{"compound": "orthorhombic ytterbium(II) bromide", "space_group": "Pbcn", "system": "Lu_{Yb}, 1/8 substitution", "method": "SCAN", "remark": "doubtful: it includes the strain energy of another functional's geometry", "substitution energy [eV]": 3.20}
{"compound": "kesterite-type CZTSe", "system": "Al_{Cu} (site 1 of 2), 1/8 substitution", "method": "DFT-r2SCAN", "remark": "doubtful", "substitution energy [eV]": 0.02}
{"compound": "Ta2CrB2", "space_group": "P4/mbm", "system": "Mn substituting for Cr, 1 in 6", "method": "DFT-r2SCAN", "substitution energy [eV]": 0.13}
{"compound": "monoclinic Cd2Hg4Se3Te3", "space_group": "Cm", "system": "Ga_{Hg} (next to 2 Se and 2 Te), 1/12 substitution", "method": "BEEF-vdW", "remark": "doubtful", "substitution energy [eV]": -0.60}
{"compound": "rhombohedral Al4Pt3Rh", "space_group": "R3", "system": "Ir_{Pt}, 1/12 substitution", "method": "DFT-PBEsol", "substitution energy [eV]": 0.61}
{"compound": "orthorhombic ordered Sn0.125Ge0.625Si0.25", "space_group": "Amm2", "system": "C_{Si}, 1/8 substitution", "method": "OFR2", "remark": "doubtful: it includes the strain energy of another functional's geometry", "substitution energy [eV]": 2.00}
{"compound": "tetragonal Co2Si2W", "space_group": "I4/mmm", "system": "Mo_{W}, 1/5 substitution", "method": "DFT-PBEsol", "substitution energy [eV]": -0.60}
{"compound": "V5Al3", "space_group": "C2/m", "system": "W substituting for V (next to 4 Al and 8 V), 1 in 20", "method": "DFT-HSE06", "substitution energy [eV]": 0.45}
{"compound": "Pd3Se4", "space_group": "R-3m", "system": "S substituting for Se (site 1 of 2), 1 in 16", "method": "r²SCAN+D3(BJ)", "substitution energy [eV]": 0.06}
{"compound": "monoclinic ordered PbSe0.4Te0.6", "space_group": "C2/m", "system": "Li_{Pb} (next to 6 Se), 1/15 substitution", "method": "MACE-MPA-0 (machine-learned potential)", "substitution energy [eV]": -0.49}
{"compound": "chalcopyrite cadmium tin arsenide", "system": "Te_{As}, 1/20 substitution", "method": "SCAN+rVV10", "remark": "doubtful: it includes the strain energy of another functional's geometry", "substitution energy [eV]": 0.15}
{"compound": "tetragonal PPd5Zn", "space_group": "P4/mmm", "system": "S_{P}, 1/4 substitution", "method": "DFT-HSE06", "substitution energy [eV]": 1.10}